First-principles data

[rVV10] α-tetrathiafulvalene (C₆H₄S₄) (P2₁/c): hole mass (harmonic mean over directions) = 2.033 m_e